We ran ωB97M-V/SMD//B3LYP-D4 with no outer waters on aqueous-phase [PbF(H₂O)₃]+ (distorted seesaw, singlet) and found that its IAO charge on Pb is 1.39 e, its partial charge of the coordinated fluorine atom in the intrinsic atomic orbital basis is -0.74 e, its ⟨q_IAO⟩ of the H₂O ligands is 0.12 e and its max q_IAO(H) is 0.429 e.